DFT results

r²SCAN gives a Ga atom (bonded to 4 O; 1.93 Å from the defect) at an O vacancy (charge +2; the missing O was bonded to 2 Ga and 1 Zn; nearest metals Ga at 1.9 Å, Zn at 2.1 Å, Ga at 2.6 Å, Ga at 3.2 Å and Zn at 3.3 Å) in amorphous In-Ga-Zn oxide (In:Ga:Zn = 1:3:2) (remark: not checked against measurements; a learned potential made the glass; without the cell's charged background, about 0.2 eV higher per unit of positive charge; with the core hole its sign may differ) a Ga 1s XPS binding energy shift (initial-state approximation) referenced to the mean of all Ga sites in the defect-free film of 0.55 eV and an initial-state chemical shift of the Ga 1s XPS binding energy from the same atom's defect-free value of 0.35 eV.

DD-r²SCAN predicts that an Al–Nb defect pair (Al_Hf–Nb_Hf) in m-HfO2 (charge-state-specific ground-state geometry) (remark: the pair may not be bound; its two charges lie on unlike sites or axes; not checked against measurements) has an E(-2/-1) - E_VBM of 5.10 eV, a pressure coefficient of the energy separation from the VBM up to the (-1/-2) level of 31 meV/GPa and a ∂(E_CBM − ε(-1/-2))/∂P of -23 meV/GPa.

r²SCAN+rVV10 predicts that the band of the C-C stretch of CH2 bonded to two C (mixed with the bend of CH bonded to two C and Ir; rock of CH2 bonded to two C; the 3rd highest in wavenumber of 4 such; one mode per cell) at the reacting site after the step O-H* + Ir(EtCp)(cod) → O-Ir(cod)* + EtCpH (cod = 1,5-cyclooctadiene) on α-cristobalite SiO2(101) surface with 4.9 single silanol groups per nm² (lateral cell size 1.6 nm²) (remark: not checked against measurements; the product may have lower forms) has an infrared intensity per cell for polarization perpendicular to the surface of 1.4 km/mol.

HSE predicts that a Pd-for-Al substitution (Pd_Al) in α-Al2O3 (charge -1, spin 1, about C3 symmetry, nucleus: O with 3 Al at 1.81 to 1.95 Å and 1 Pd at 2.18 Å, 2.18 Å from the atom with the most spin, mean of 6 alike) has a spin-up minus spin-down p occupation in the atom's PAW sphere of 0.081 electrons.